When an ordered monolayer of C6H6O (R-OH → RO* + H*, R = phenyl, H* on a surface anion) on bare β-Ga2O3(010) (1.46 molecules per nm², 1 per cell) is calculated with rev-vdW-DF2 (remark: includes a rearrangement of the surface), the mean molecule–substrate bond count is 1 per molecule and the bond distance between the adsorbate O and the surface Ga is 1.84 angstrom.

We ran rev-vdW-DF2 on an ordered monolayer of the carboxylic acid C7HF5O2 (R-COOH → RCOO* + ½ H2, R = pentafluorophenyl) on adsorbate-free Ag(111) surface (2.78 molecules/nm², 1 per cell) and found that its mean molecule–substrate bond count is 3 per molecule and its avg. bond length, adsorbate O to substrate Ag is 2.38 angstrom.